Calculated properties

compound, case, method, remark, result
RuCl4 + N2H4 → Ru(NH2NH)Cl3 + HCl (gas-phase protonolysis), -, ωB97X-D3(BJ), a ground state's spin is unsure, length of the reacting Ru–Cl bond in the first reactant 2.16 Å; Mayer bond order (MBO) of the reactive Ru–Cl bond in the first reactant 1.10; Ru partial charge in the first reactant (Hirshfeld scheme) 0.51 e
TS of the protolysis RuCl4(g) + H2O2(g) → Ru(OOH)Cl3(g) + HCl(g), singlet pathway, ωB97X-D3(BJ), spin-contaminated, bond-breaking Ru···Cl distance 2.47 Å; Ru-Cl Mayer bond order (breaking bond) 0.59; bond-breaking H···O distance 1.28 Å; H-O Mayer bond order (breaking bond) 0.37; r_Ru–O (forming bond) 2.03 Å; Ru–O Mayer bond order (forming bond) 0.87
the reactant complex of the gas-phase ligand exchange RuHCl3 + BH3 → RuH2Cl2 + BH2Cl, singlet, ωB97X-D3(BJ), -, d(Ru–Cl) for the bond broken by the reaction 2.19 Å; Ru–Cl Mayer BO (bond cleaved in the reaction) 1.12; d(B–H) for the bond broken by the reaction 1.31 Å; B–H Mayer BO (bond cleaved in the reaction) 0.55; Ru-H internuclear distance for the bond formed in going from reactants to products 1.75 Å; Mayer bond order (MBO) of the Ru–H bond created during the reaction 0.36